DFT results

## regular As-As bond with added H and OH near the interface of Al2O3 on As-terminated In0.5Ga0.5As(001), 1.2 Å inside the In0.5Ga0.5As from interface 1, where its top As-terminated (001) surface meets Al2O3
HISS results
remark: one site in one model; one charge is only metastable; a lower structure may be missing; includes a wider rearrangement of the stack; the same calculation in HSE06 missed its lab check
transition level above valence band of In0.5Ga0.5As (0/-1): 2.49 eV
transition level above valence band of In0.5Ga0.5As (0/-2): 1.43 eV